C dangling bond (backed by three Si, a C adatom over a second-layer C) near the interface of SiO2 on the polar faces of 4H-SiC, 0.5 Å into the amorphous SiO2 from interface 1, the Si face, (0001), of 4H-SiC against SiO2, total charge 0, reaction: C• + H2 → C-H + H / HISS + transition-state theory with a kT/h prefactor (remark: one path at one site in one model; the released atom ends up bonded, not free; the same calculation in HSE06 missed its lab check) / log10 kf (kf in s⁻¹, ZPE-corrected) at 125 °C: 5.9 / log10 kf (kf in s⁻¹, ZPE-corrected) at 400 °C: 9.0 / log10 of the backward rate constant in s⁻¹, including ZPE correction, at 125 °C: -22.5 / log10 of the backward rate constant in s⁻¹, including ZPE correction, at 400 °C: -7.8
near-interface Si dangling bond with two O and one Si back-bonds at SiO₂ on Si(001) (model 2), 0.9 Å into the amorphous SiO2 from interface 1, total charge 0, reaction: Si-H + HF → Si-F + H2 / HISS + transition-state theory with a kT/h prefactor (remark: one path at one site in one model; the reactants have a lower arrangement; not checked against measurements) / log10 kf (kf in s⁻¹, ZPE-corrected) at 125 °C: -3.3 / log10 kf (kf in s⁻¹, ZPE-corrected) at 400 °C: 3.5
threefold-coordinated Si atom (Si_3≡Si•) near the interface of HfO₂/SiO₂ on Si(001), 0.6 Å into the Si from interface 4, the lower (001) face of Si against SiO2, total charge 0, reaction: Si-F + H2O → Si-OH + HF / r2SCAN+rVV10 + transition-state theory with a kT/h prefactor (remark: one path at one site in one model; not checked against measurements) / log10 kf (kf in s⁻¹, ZPE-corrected) at 125 °C: -3.2 / log10 kf (kf in s⁻¹, ZPE-corrected) at 400 °C: 3.6 / log10 of the backward rate constant in s⁻¹, including ZPE correction, at 125 °C: 0.4 / log10 of the backward rate constant in s⁻¹, including ZPE correction, at 400 °C: 5.8
SiO₂ on Si₀.₇₅Ge₀.₂₅(001) with the in-plane lattice parameter of the Si₀.₇₅Ge₀.₂₅ fixed to that of Si, Si dangling bond (backed by two Si and one Ge, a model of the Pb1 centre) near the interface, 1.0 Å into the Si0.75Ge0.25 from interface 1, total charge 0, reaction: Si-H + HF → Si-F + H2 / r2SCAN + transition-state theory with a kT/h prefactor (remark: one path at one site in one model; the reactants have a lower arrangement; not checked against measurements) / log10 kf (kf in s⁻¹, ZPE-corrected) at 125 °C: -4.9 / log10 kf (kf in s⁻¹, ZPE-corrected) at 400 °C: 2.6
regular Zn-O bonding site near the all-amorphous interface of SiO₂ on InGaZnO₄, 0.6 Å into the amorphous SiO2 from interface 1, total charge 0, reaction: Zn-O + H2 → Zn-H + H-O / RPBE + transition-state theory with a kT/h prefactor (remark: one path at one site in one model; not checked against measurements) / log10 kf (kf in s⁻¹, ZPE-corrected) at 125 °C: -21.9 / log10 kf (kf in s⁻¹, ZPE-corrected) at 400 °C: -7.4